Simulation summary

formula & symmetry & functional & result \\
\hline
SrBi4Te7 & P-3m1 & HSE06+D3 & V/N 32.9 Å³ per atom \\
Sr₃Al₂As₄ & C2/c, no. 15 & HSE06 with spin-orbit coupling & calculated band gap 1.74 eV \\
FeSn(BO₃)₂ & R-3, no. 148 & r2SCAN+U & total magnetic moment per atom 0.00 μB/atom \\
Rb₂MgSiTe₄ & I-42m, no. 121 & r2SCAN+rVV10 & total magnetic moment per atom 0.00 μB/atom \\